Computed values

r2SCAN meta-GGA predicts that HfO2 in the tetragonal P42/nmc structure with Be replacing 9.38% of the cations, charge-balanced by vacancies on 4.69% of the O sites (cell and ions relaxed to zero stress, single Hf29Be3O61 SQS cell) (remark: the same calculation in r2SCAN+rVV10 missed its lab check; the tetragonal cell is distorted, and is tetragonal only on average) has an orientationally averaged static dielectric constant, clamped cell of 29.5, a smallest principal static relative permittivity, strain-clamped of 19.7, an ε_2^S (static, ε_1^S ≤ ε_2^S ≤ ε_3^S, principal values) of 24.4 and a highest principal static k value at fixed strain of 44.5. harmonic transition-state theory on rev-vdW-DF2 predicts that the reaction Ni(Cp)* + O* → Ni(cyclo[CCHCHCHCH])* + OH* on Ni(111) (remark: this method missed its lab check on barriers) has a log10 of the forward rate constant in s⁻¹ at 200 °C, per site at unit coverages of -1.4, a log10 of the forward rate constant in s⁻¹ at 300 °C, per site at unit coverages of 1.0, a log10 of the forward rate constant in s⁻¹ at 400 °C, per site at unit coverages of 2.7 and a log₁₀(k_−1/s⁻¹), reverse step, per site with θ = 1 for each reacting adsorbate, T = 300 °C of 3.1. RPBE on rescaled r2SCAN geometries predicts that a free-standing 0.7 nm thick (10-10) film of Ru (P63/mmc) (6 atomic layers, both faces Ru-terminated and cut 0.78 Å above the next layer, with 8.7 H atoms/nm² adsorbed in an ordered layer on the top face) (remark: functionals differ widely on its moments) has a maximum atomic magnetic moment of 0.14 Bohr magnetons, a minimum local magnetic moment (negative if antiparallel to the largest) of -0.02 Bohr magnetons and a Σμ_i over all atoms in the 7-atom cell of 0.13 Bohr magnetons. B2GP-PLYP-D3(BJ)//ωB97X-D3(BJ) gives gaseous tBu-dad (name: 1,4-di-tert-butyl-1,4-diazabutadiene) a vertical ionization energy of 9.16 eV and an EA_adiab of 0.10 eV.